DFT results

| crystal | symmetry | system | theory | lowest optical phonon at the zone centre (negative if imaginary) [cm⁻¹] |
|---|---|---|---|---|
| Mg$_{3}$SbBi | P3m1 | biaxial ε$_{∥}$ = -0.8%, (0001) plane | MACE-MPA-0 (machine-learned potential) | 56.04 |